Within r2SCAN on r2SCAN+rVV10 geometries, a Cl atom (bonded to Ta, and to Ti of the surface; one of 2 alike) of intact adsorbed TaCl5 on bare (101) surface of anatase TiO₂ (adsorbed at a surface density of 0.86 × 10¹⁴ per cm²) is found to have a Cl Bader charge (ground state) of -0.61 e, a final-state partial charge on Cl from Bader analysis, including the charge of the core hole of 0.04 e and a change in adsorbate Bader electron population from the ground state to the core-hole state (overestimates electron transfer) of 0.18. Within r2SCAN meta-GGA, Cl bound to the Ti vacancy in Ti₂N (P4₂/mnm) (chlorine with 5 Ti and 4 N in its coordination shell) is found to have a Bader charge on Cl of -0.89 e and a Bader atomic volume of chlorine of 17.3 Å³. A Cl atom (no bond to the surface; accepting 3 H bonds from N) of reacted HCl (split into Cl (with no bond to the surface) and H (on N)) on α-cristobalite-type SiO₂(101) with a surface NH₂ concentration of 4.9 × 10¹⁸ m⁻² (adsorbed at a surface density of 0.61 × 10¹⁴ per cm²) was studied in r2SCAN on r2SCAN+rVV10 geometries (remark: one of several forms of this termination; the surface is metastable, as it has a lower form; other products may be lower), where its Cl Bader charge (ground state) equals -0.77 e, its final-state partial charge on Cl from Bader analysis, including the charge of the core hole equals 0.05 e and its change in adsorbate Bader electron population from the ground state to the core-hole state (overestimates electron transfer) equals 0.18. A Cl atom (in Cl5W; bonded to W; Cl-W 2.27 Å; one of 2 alike) of reacted WCl6 (split into Cl5W (on O and Zr) and Cl (on Zr)) on clean m-ZrO₂(-111) (adsorbed at a surface density of 0.75 × 10¹⁴ per cm²) was studied in r2SCAN on r2SCAN+rVV10 geometries (remark: other products may be lower; less sure, as electrons probably drifted into a level that the hole pulls down), where its final-state partial charge on Cl from Bader analysis, including the charge of the core hole equals 0.11 e and its change in adsorbate Bader electron population from the ground state to the core-hole state (overestimates electron transfer) equals 0.25. Within r2SCAN on r2SCAN+rVV10 geometries, a Cl atom (in Cl4W; bonded to W, and to 2 Cu of the surface) of the adsorbed product of the step WCl5 → WCl4* + Cl* on bare (111)-oriented copper surface (adsorbed at a surface density of 1.14 × 10¹⁴ per cm²) (remark: may be in another magnetic state; the product may have lower forms) is found to have a Cl Bader charge (ground state) of -0.56 e, a final-state partial charge on Cl from Bader analysis, including the charge of the core hole of -0.04 e and a change in adsorbate Bader electron population from the ground state to the core-hole state (overestimates electron transfer) of 0.75. an additional Cl atom in a-Ta₅₀N₃₂O₁₈ (strongest binding site in one cell, Ta neighbor distances 2.47/2.55/2.75/2.77 Å) was studied in r2SCAN meta-GGA (remark: a most stable site has a host atom moved to another place, and a lower one may have been missed; a learned potential made the glass), where its Bader charge on Cl equals -0.68 e, its est. partial vol. of Cl equals -1.4 Å³ and its greatest distance moved by a host atom (one of the nitrogen atoms) equals 3.48 Å. Within r2SCAN meta-GGA, Cl bound to the Ti vacancy in TiB₂ (P6/mmm) (chlorine with 6 B and 2 Ti in its coordination shell) is found to have a Bader charge on Cl of -0.60 e and a Bader atomic volume of chlorine of 13.3 Å³. A defect pair of Se-site Cl and W-site Re (ClSe–ReW) in 2H-WSe₂ (2H polytype, at the measured lattice, charge 0, atom: Cl with 2 W at 2.50 Å, 2 Se at 3.05 Å and 1 Re at 3.15 Å, part of the defect) was studied in r2SCAN meta-GGA, where its net Bader charge on Cl in the ground state equals -0.58 e. Within r2SCAN on r2SCAN+rVV10 geometries, a Cl atom (bonded to Ti; Cl-Ti 2.24 Å) of intact adsorbed TiCl4 on clean amorphous Al₂O₃ surface (adsorbed at a surface density of 0.90 × 10¹⁴ per cm²) (remark: one small patch, and a learned potential made the glass; at best metastable, as a reacted form is lower) is found to have a Cl Bader charge (ground state) of -0.54 e, a final-state partial charge on Cl from Bader analysis, including the charge of the core hole of 0.07 e and a change in adsorbate Bader electron population from the ground state to the core-hole state (overestimates electron transfer) of 0.18. A Cl atom (bonded to Nb; Cl-Nb 2.34 Å) of intact adsorbed NbCl5 on (111) surface of iridium with 25% of its fcc hollows occupied by oxygen in a 2×2 superstructure (adsorbed at a surface density of 0.98 × 10¹⁴ per cm²) was studied in r2SCAN on r2SCAN+rVV10 geometries (remark: partly dissociated, with a bond stretched by over 18%; at best metastable, as a reacted form is lower; a bond of the surface opens), where its Cl Bader charge (ground state) equals -0.54 e, its final-state partial charge on Cl from Bader analysis, including the charge of the core hole equals 0.04 e and its change in adsorbate Bader electron population from the ground state to the core-hole state (overestimates electron transfer) equals 0.72. Within r2SCAN meta-GGA, Cl bound to the Zr vacancy in ZrSi₂ (Cmcm) (Cl surrounded by 3 Zr and 7 Si, with matrix Si pushed off the regular sites) is found to have a Bader charge on Cl of -0.74 e and a Bader atomic volume of chlorine of 18.8 Å³. Within r2SCAN on r2SCAN+rVV10 geometries, a Cl atom (bonded to Zn of the surface) of reacted Si2Cl6 (split into Cl5Si2 (on O) and Cl (on Zn)) on (0001) face of wurtzite-structure ZnO after hydroxylation, carrying 5.6 OH bridges per nm² (adsorbed at a surface density of 0.92 × 10¹⁴ per cm²) (remark: the slab has an unscreened polarization field; other products may be lower) is found to have a Cl Bader charge (ground state) of -0.68 e, a final-state partial charge on Cl from Bader analysis, including the charge of the core hole of 0.01 e and a change in adsorbate Bader electron population from the ground state to the core-hole state (overestimates electron transfer) of 0.25. A Cl atom (in Cl5W; bonded to W, and to Hf of the surface; one of 2 alike) of reacted WCl6 (split into Cl5W (on Hf and O) and Cl (on Hf)) on bare monoclinic HfO2(-111) (coverage 0.76 per nm²) was studied in r2SCAN on r2SCAN+rVV10 geometries (remark: other products may be lower), where its Cl Bader charge (ground state) equals -0.56 e, its final-state partial charge on Cl from Bader analysis, including the charge of the core hole equals 0.04 e, its change in adsorbate Bader electron population from the ground state to the core-hole state (overestimates electron transfer) equals 0.18 and its max–min spread in initial-state Cl 2p3/2 chemical shifts among like atoms equals 0.19 eV. Within r2SCAN on r2SCAN+rVV10 geometries, a Cl atom (in Cl3Zr; bonded to Zr) of reacted ZrCl4 (split into Cl3Zr (on Ga and O) and Cl (on Ga)) on bare β-Ga2O3(010) (coverage 0.73 per nm²) (remark: the surface is metastable, as it has a lower form; other products may be lower) is found to have a Cl Bader charge (ground state) of -0.63 e, a final-state partial charge on Cl from Bader analysis, including the charge of the core hole of 0.09 e and a change in adsorbate Bader electron population from the ground state to the core-hole state (overestimates electron transfer) of 0.30. Cl at an interstitial site (Clᵢ) in IrO₂ (P4₂/mnm) (ground-state site, kick-out geometry with Cl on the O site, Cl neighbors: 3 Ir and 2 O, matrix O shifted off-lattice) was studied in r2SCAN meta-GGA, where its Bader charge on Cl equals -0.31 e and its Bader atomic volume of chlorine equals 15.0 Å³. A Cl atom (bonded to 3 Ta of the surface; one of 2 alike) of reacted SiHCl3 (split into ClSi (on Ta), H (on Ta) and 2 × Cl (on Ta)) on bare (110)-oriented tantalum surface (adsorbed at a surface density of 0.81 × 10¹⁴ per cm²) was studied in r2SCAN on r2SCAN+rVV10 geometries (remark: other products may be lower), where its Cl Bader charge (ground state) equals -0.70 e, its final-state partial charge on Cl from Bader analysis, including the charge of the core hole equals -0.15 e, its change in adsorbate Bader electron population from the ground state to the core-hole state (overestimates electron transfer) equals 0.52 and its max–min spread in initial-state Cl 2p3/2 chemical shifts among like atoms equals 0.09 eV. A Cl atom (in Cl4Si2; bonded to Si; one of 2 alike) of reacted Si2Cl6 (split into Cl4Si2 (on La and O) and 2 × Cl (on La)) on clean (0001) surface of hexagonal La₂O₃ (adsorbed at a surface density of 0.83 × 10¹⁴ per cm²) was studied in r2SCAN on r2SCAN+rVV10 geometries (remark: other products may be lower; a little less sure, as it converged slowly), where its final-state partial charge on Cl from Bader analysis, including the charge of the core hole equals 0.02 e and its change in adsorbate Bader electron population from the ground state to the core-hole state (overestimates electron transfer) equals 0.19. Within r2SCAN on r2SCAN+rVV10 geometries, a Cl atom (in Cl3W; bonded to W, and to Rh of the surface) of the adsorbed product of the step WCl4* → WCl3* + Cl* (earlier: WCl5 dissociates at its bond to Cl) on bare (111)-oriented rhodium surface (adsorbed at a surface density of 1.01 × 10¹⁴ per cm²) (remark: the product may have lower forms) is found to have a Cl Bader charge (ground state) of -0.48 e, a final-state partial charge on Cl from Bader analysis, including the charge of the core hole of -0.01 e and a change in adsorbate Bader electron population from the ground state to the core-hole state (overestimates electron transfer) of 0.78.